First-principles data

PBEsol predicts that PdPtTe2 in P21/m has a mean nearest-neighbour (NN) distance of platinum for a coordination number of 6 of 2.646 Å.

r²SCAN gives PdPtGeSi in Pmc21 (1 + 1 superlattice) a mean nearest-neighbour (NN) distance of platinum for a coordination number of 6 of 2.558 Å.

PBEsol gives Co₂NiPtSi₄ in Pmm2, no. 25 (2 + 2 superlattice) a mean nearest-neighbour (NN) distance of platinum for a coordination number of 6 of 2.451 Å.